DFT results

Within PET-OMAD-S (machine-learned potential), AlAu (P2₁/m) is found to have a ΔEf of -0.42 eV atom⁻¹. As measured, AlAu (phase not stated) has a formation enthalpy of -77.4 kJ/mol (assumed ordered).
Mo₂NbS₃Se₃ (Cm) was studied in PBE+D3(BJ), where its ΔEf equals -0.91 eV atom⁻¹.